Computed values

DLPNO-CCSD(T)/CBS//B3LYP-D4 plus ωB97M-V/SMD solvation gives Si–C bond cleavage by HF in the low-k organosilicate cluster model Si(OH)₃-CH₃ in aqueous solution (3 further explicit waters, etchant at 1 mol/L, associative path) (remark: this method missed its lab check; the change with temperature is unreliable) a base-10 logarithm of the per-bond Eyring rate in s⁻¹ at 80 °C and an etchant concentration of 1 mol L⁻¹ of -13.8. harmonic transition-state theory on RPBE//rev-vdW-DF2 predicts that the elementary step Ti(C₂H₅)(CH₃)Cl₂* → Ti(C₂H₄)(CH₃)Cl₂* + H* on the Al-terminated (110) surface of γ-TiAl (remark: further bonds break past the saddle) has a log10 of the forward rate coefficient in s⁻¹ at 200 °C of 3.7, a log10 of the forward rate coefficient in s⁻¹ at 300 °C of 5.3, a log10 of the forward rate coefficient in s⁻¹ at 400 °C of 6.5 and a log10 of the reverse rate constant in s⁻¹ at 300 °C, per site at unit coverages of 7.0. scalar-relativistic r²SCAN predicts that the Ta–Os pair (neutral atoms, isolated) (lowest electronic state found, spin-unrestricted) (remark: spin-contaminated, so the true ground state's may differ) has a net number of unpaired electrons at 0.6 Å of 1, a net number of unpaired electrons at 1 Å of 1 and a net number of unpaired electrons at 1.1 Å of 1. r²SCAN with HSE06 band edges predicts that an interstitial zinc atom in ferroelectric NbLiO₃ (with the pure elements as reservoirs) (remark: a lower state may be missing; the guest may have taken a host atom's site; not checked against measurements) has a formation energy with the Fermi level at midgap of -1.50 eV and a favoured charge state with the Fermi energy at the middle of the band gap of 2 e. r²SCAN+rVV10 predicts that the reaction Ru(tmm)(CO)3 → Ru(tmm)(CO)2* + CO (Ru(tmm)(CO)3 = tricarbonyl(trimethylenemethane)ruthenium) at a full inhibitor layer of CF3COOH (bound by CF3COOH + OH* → C2O2F3* + H2O; 3.4 per nm²), less one molecule per cell, on amorphous SiO₂ with 4.1×10¹⁴ OH/cm² (1.45 nm² cell) (remark: not checked against measurements; one patch of a glass that a learned potential made; the slab has a lower form) has a ΔE_rxn (separated reactants → adsorbed products) of 1.08 eV and a ΔE_rxn (separated reactants → separated products) of 1.24 eV. HSE06 predicts that a carbon substitutional on boron paired with a boron-site vacancy in c-BN (in its lowest form at each charge) (remark: not checked against measurements) has a relaxation volume of the defect with charge -2, electron chemical potential at the VBM of 1.3 Å3, a relaxation volume of the defect with charge -2, electron chemical potential at the CBM of 0.2 Å3, a (dE_f/dε_∥)_min over orientations, (001) biaxial strain, tension positive, q = -2, EF = E_VBM of -77 meV/%, a (dE_f/dε_∥)_max over orientations, (001) biaxial strain, tension positive, q = -2, EF = E_VBM of -39 meV/%, a rate of change of the formation energy with uniaxial-stress tensile strain along [110], q = -2, Fermi energy at the valence band edge, lowest value over orientations of -50 meV/% and an upper limit over orientations of the formation energy vs. tensile strain slope, uniaxial stress along [110], charge -2, Fermi energy at the valence band edge of -19 meV/%. rev-vdW-DF2 predicts that MoO₂ adsorbed on the Mo (111) facet (remark: this method missed its lab check) has a binding energy to the surface (negative if bound) of -7.38 eV and a formation energy E_f with respect to solid molybdenum and gaseous H₂O and H₂ of -3.11 eV. dielectric-dependent range-separated hybrid r²SCAN gives Nb on Mo's site beside N on S's site in free-standing monolayer 2H-MoS2 (remark: such values missed their lab check) a trap level Et − Ev (1-/0) of 1.30 eV, a trap depth Ec − Et (1-/0) of 1.45 eV, a defect level ε(0/-1) with respect to the vacuum level of -5.36 eV, a trap level Et − Ev (2-/1-) of 2.41 eV, a trap depth Ec − Et (2-/1-) of 0.35 eV and a defect level ε(-1/-2) with respect to the vacuum level of -4.25 eV. ωB97M-V//ωB97X-D3(BJ) predicts that the gas-phase protolysis Rh(acac)(cod) + HI → Rh(cod)I + Hacac (Hacac: acetylacetone (enol), acac: acetylacetonate, cod: 1,5-cyclooctadiene) has an Eckart tunnelling factor κ at 100 °C for the highest TS of 1, an Eckart tunnelling factor κ at 200 °C for the highest TS of 1, an Eckart tunnelling factor κ at 300 °C for the highest TS of 1 and an Eckart tunnelling factor κ at 400 °C for the highest TS of 1. DD-r²SCAN gives a magnesium substitutional on silicon in beta-Si₃N₄ (in its lowest form at each charge) (remark: not checked against measurements) a trap level Et − Ev (1-/0) of 1.09 eV, a dε(0/-1)/dP, referenced to the VBM of -3 meV/GPa and a rate of change with pressure of EC − ET for the (0/-1) level of 17 meV/GPa. r²SCAN+rVV10 predicts that Ta in place of Nb at the 180° domain wall on (11-20) in R3c LiNbO3 (the Y wall, charge 0, defect at (0, 0, 0) of the non-polar parent's rhombohedral cell, one defect per 82 Å² of wall) (remark: not checked against measurements) has a barrier to the wall stepping through the defect in the more favourable direction of 0.180 eV, a harder-direction activation barrier for a domain-wall step across the defect of 0.181 eV, an overall energy barrier for the domain wall to pass the defect, easier direction of 0.254 eV, a highest overall energy barrier for domain-wall motion past the defect in the harder direction of 0.254 eV and an Eb of the pristine domain wall (same wall area) of 0.212 eV. r2SCAN gives the O atom (of those within 4 Å) whose 1s level changes most at an O vacancy (charge +2) in a-InGaZnO₄ (cooling rate 270 K/ps) (remark: such values missed their lab check; a learned potential made the glass; some sites aren't minima in HSE06; some sites include a lasting rearrangement of the glass) a mean absolute ¹⁷O NQCC (C_Q) of 32 oxygen sites of 4.08 MHz, a minimum magnitude of the ¹⁷O quadrupolar coupling constant C_Q over 32 sites of 0.88 MHz, a maximum absolute nuclear quadrupole coupling constant C_Q of oxygen-17 among 32 sites of 7.14 MHz, a spread (1 s.d.) in the absolute value of the nuclear quadrupole coupling constant C_Q of ¹⁷O among 32 sites of 1.77 MHz, an unsigned ¹⁷O QCC (C_Q), avg. of the 4 O(2 In, 1 Ga) sites of 5.98 MHz and an unsigned ¹⁷O QCC (C_Q), avg. of the 3 O(2 In, 2 Zn) sites of 2.31 MHz. r2SCAN predicts that a vacancy of Ga next to interstitial H in wurtzite GaN (space group P63mc) (charge -2, Cs symmetry, local vibrational mode: the highest of 4, mainly a stretch of N-H) has a H→D isotope shift of the defect's harmonic vibrational frequency of -871.7 1/cm, a harmonic isotopic frequency ratio ω_H/ωD (D substituted for the H atom of the defect) of 1.368 and a harmonic wavenumber shift Δν for ¹⁵N-for-¹⁴N substitution at one nitrogen atom 1.03 Å from the defect's hydrogen of -7.1 1/cm. r²SCAN+rVV10 gives tricarbonyl(trimethylenemethane)ruthenium adsorbed on a full inhibitor layer of aniline (bound by aniline → C6H6N* + ½ H2; 2.0 per nm²) on bare W(110) (1.48 nm² cell) (remark: the adsorbed molecule has taken so much charge that it has all but reacted) a d(C_ads–W_surf), shortest of 2.14 Å, a height of the precursor Ru atom above the topmost heavy atom of the undisturbed layer of 0.0 Å and a net molecular charge in the adsorbed state (Bader partitioning) of -3.40 e. RPBE//rev-vdW-DF2 gives the reaction Rh(acac)(CO)2* + H* → Rh(CO)2* + Hacac* on Rh(211) (Hacac: acetylacetone (enol), acac: acetylacetonate) (remark: this method puts whole depositions too far uphill) a ΔEr (each adsorbed species calculated separately) of -0.16 eV. HSE06-D3(BJ)//r²SCAN+rVV10 predicts that the etch step (*Ge)(*Si)(*SiF)SiF + HF(g) → (*Si)(*SiF)SiF2 + *GeH (HF breaking the Si-Ge back bond; Ge in place of one of the site's Si neighbours) on (2×1) Si(100) with one fluorine atom chemisorbed on each atom of the surface dimers (1.18 nm² cell) (remark: its k-points omit Γ, so the gap may be too wide) has a calculated thin-slab energy gap before the reaction step, taking surface states into account of 1.88 eV, a slab HOMO energy vs. vacuum before the reaction step of -7.11 eV, a lowest unoccupied level of the slab relative to the vacuum level before reaction of -5.23 eV, a calculated thin-slab bandgap (transition state, surface states included) of 1.76 eV and a calculated Eg of the thin slab with adsorbed products, surface states included of 1.99 eV. DD-PBE0 predicts that fluorine incorporated in place of oxygen in an amorphous In-Zn-O network (In-to-Zn ratio of 5 to 1) (at an O site originally bonded to In at 2.06 Å, In at 2.13 Å, In at 2.24 Å, Fermi level at the conduction band minimum, against ½F2 and ½O2) (remark: a learned potential made the glass; not checked against measurements; one site in one model) has a ΔEf (charge +1) of -1.52 eV and a ΔEf (charge -1) of 1.19 eV. r2SCAN gives an O atom (bonded to 2 Ga and 2 Zn; 3.30 Å from the defect) at interstitial H (charge +1; as a hydroxyl; nearest metals Zn at 2.4 Å, Ga at 2.5 Å, Zn at 2.6 Å, Zn at 2.8 Å and Zn at 2.9 Å) in amorphous In-Ga-Zn-O (In:Ga:Zn = 1:3:6) (remark: such values missed their lab check; a learned potential made the glass) a nuclear quadrupole coupling constant C_Q of ¹⁷O of 3.49 MHz and an asymmetry ηQ of the quadrupole coupling tensor of 0.57. RPBE at r²SCAN's lattice gives Si on Hf's site next to interstitial N in monoclinic HfO2 (space group P21/c) (charge -1, at a 4-fold site of O, C1 symmetry, local vibrational mode: the 2nd highest of 4) (remark: its lab check passed, but had no case like this) a harmonic vibrational wavenumber of 876 1/cm. RPBE//rev-vdW-DF2 predicts that the reaction Ni(CH2CCH2)(Cp)* → Ni(Cp)* + CH2CCH2* on Si-terminated NiSi2(111) (remark: the barrier may be far too high, as the path may not begin at the reactant's lowest pose) has a reaction barrier measured from the adsorbed reactant of 0.66 eV. binary-encounter-Bethe (BEB) theory on Hartree-Fock orbitals with an ωB97M-V threshold gives gaseous PO2Cl (name: chlorodioxophosphorus) (remark: not checked against measurements) a total electron ionization cross section at 200 eV of 6.21 Å², a total electron ionization cross section at 500 eV of 3.80 Å² and a total electron ionization cross section at 1000 eV of 2.34 Å². r²SCAN+rVV10//rev-vdW-DF2 gives the reaction C2H4* → CH2CH* + H* on Si/Ti-terminated C54-TiSi2(131) (axes a < b < c) (remark: not checked against measurements) a ΔEr (each adsorbed species calculated separately) of 0.04 eV. rev-vdW-DF2 gives Si-terminated TiSi(210) (lattice parameters b < c < a) covered with atomic titanium (0.97 nm² cell) (remark: lies above a mixture of thinner and denser layers in rev-vdW-DF2; the program warned about an electronic state) a Φ at 6.2 adsorbates per nm² of 3.68 eV, a mean net charge per adsorbate from Bader analysis, coverage 6.2 per nm² of 0.39 e, a Φ at 8.2 adsorbates per nm² of 3.79 eV, a mean net charge per adsorbate from Bader analysis, coverage 8.2 per nm² of 0.30 e, a Φ at 10.3 adsorbates per nm² of 3.98 eV and a mean net charge per adsorbate from Bader analysis, coverage 10.3 per nm² of 0.28 e. r2SCAN predicts that an interstitial ruthenium atom in ZrC (space group Fm-3m) (remark: not checked against measurements) has a Ru defect formation energy (reference: elemental bulk Ru) of 7.47 eV.